First-principles data

We ran MACE-MPA-0 (machine-learned potential) on ordered Hf0.75Zr0.25O2 in P1, no. 1 (P1 order with 41% unlike pairs) and found that its mean atomic volume is 12 A^3/atom.